Simulation summary

compound, case, method, remark, result
F-terminated amorphous Al2O3 (7.2 F nm⁻²), "C atom (bonded to H and 2 C) of intact adsorbed acetylacetone (enol), surface coverage 0.90 nm⁻²", r²SCAN ΔSCF on r²SCAN+rVV10 geometries, "not checked against measurements; one small patch, and a learned potential made the glass; the surface is metastable, as it has a lower form", ΔEB(C 1s) relative to gas-phase acacH (C bonded to H and 2 C) 1.01 eV; initial-state part of the C 1s shift (relative to C bonded to H and 2 C in gaseous Hacac) 1.78 eV; final-state (screening) part of the C 1s shift (relative to C bonded to H and 2 C in gaseous Hacac) -0.77 eV
"CoSi2(111) without adsorbates, its outer trilayer consisting of one Co plane between two Si planes", "C atom (bonded to O, and to Co of the surface) of intact adsorbed CO, surface coverage 0.91 nm⁻²", RPBE ΔSCF on r²SCAN+rVV10 geometries, not checked against measurements, ΔBE(C 1s) vs. C bonded to O in CO(g) (adsorbate-free surface work function Φ added) -5.21 eV
"dried amorphous SiO2, with strained, exposed Si and 1.4 free OH per nm²", "C atom (in C5H13AlO; bonded to 3 H and Al; one of 2 alike) of reacted AlMe2(OiPr) (inserted into a surface Si-O bond), coverage 0.69 per nm²", HSE06 ΔSCF on r²SCAN+rVV10 geometries, "not checked against measurements; one small patch, and a learned potential made the glass; the surface is metastable, as it has a lower form; other products may be lower", C 1s binding energy shift relative to C bonded to 3 H and Al in gas-phase AlMe2(OiPr) -0.63 eV
H-terminated Si(100)-(2×1) (one H per dimer atom), "C atom (in C5H13O2Si; bonded to 3 H and O; one of 2 alike) of the adsorbed product of the step Si-H* + Si(nPr)(OMe)3 → Si-Si(nPr)(OMe)2* + MeOH, surface coverage 0.85 nm⁻²", HSE06 ΔSCF on r²SCAN+rVV10 geometries, not checked against measurements; the product may have lower forms, core-level C 1s binding-energy shift (relative to C bonded to 3 H and O in gaseous Si(nPr)(OMe)3) -1.39 eV
"Mo(110), with half a layer of O in threefold hollows (2×1)", "C atom (bonded to 3 H and Al; one of 2 alike) of intact adsorbed AlMe2(OiPr), coverage 0.89 per nm²", r²SCAN ΔSCF on r²SCAN+rVV10 geometries, "not checked against measurements; at best metastable, as a reacted form is lower; the hole is probably overscreened in this small cell", "C 1s binding energy plus adsorbate-free surface work function, minus the 1s binding energy of C bonded to 3 H and Al in gaseous dimethylaluminium isopropoxide -1.09 eV; final-state (screening) part of the C 1s shift (relative to C bonded to 3 H and Al in gaseous AlMe2(OiPr), after adding the adsorbate-free surface's work function) -1.47 eV"
"Ru(0001)-p(2×2)-O (θ = 1/4, hcp sites)", "C atom (in C6H18N3Ti; bonded to 3 H and N; one of 6 alike) of the adsorbed product of the step Ti(NMe2)4 → Ti(NMe2)3* + NMe2*, surface coverage 0.99 nm⁻²", r²SCAN ΔSCF on r²SCAN+rVV10 geometries, "not checked against measurements; the product may have lower forms; the hole is probably overscreened in this small cell; a charge-transfer final state, so the main line may lie higher", "C 1s BE shift vs. C bonded to 3 H and N in Ti(NMe2)4(g) (adsorbate-free surface WF added) 0.35 eV; final-state (screening) part of the C 1s shift (relative to C bonded to 3 H and N in gaseous Ti(NMe2)4, after adding the adsorbate-free surface's work function) -1.25 eV"
bare Ir(111), "C atom (in C8H13Pt; bonded to 3 H and C) of the adsorbed product of the step Pt(MeCp)Me3 → Pt(MeCp)Me2* + Me*, coverage 0.98 per nm²", PBEsol ΔSCF on r²SCAN+rVV10 geometries, not checked against measurements; the product may have lower forms, "core-level C 1s binding-energy shift (relative to C bonded to 3 H and C in gaseous Pt(MeCp)Me3, after adding the adsorbate-free surface's work function) -0.82 eV"
hydroxylated m-HfO2(-111) with terminal and bridging OH coverages of 2.3 and 2.3 nm⁻², "C atom (in C4H10Al; bonded to 3 H and C; one of 2 alike) of the adsorbed product of the step O-H* + AlEt3 → O-AlEt2* + C2H6, surface coverage 0.76 nm⁻²", r²SCAN ΔSCF on r²SCAN+rVV10 geometries, not checked against measurements; the product may have lower forms, shift in carbon 1s binding energy from that of carbon bonded to 3 H and one C in the gas-phase AlEt3 monomer -0.82 eV; initial-state part of the C 1s shift (relative to C bonded to 3 H and C in gaseous AlEt3) 0.21 eV; final-state (screening) part of the C 1s shift (relative to C bonded to 3 H and C in gaseous AlEt3) -1.03 eV